1. PbBaF₆ (space group R-3m), lattice fixed to that of BaSnF₆: DFT (PBEsol) static relative permittivity 10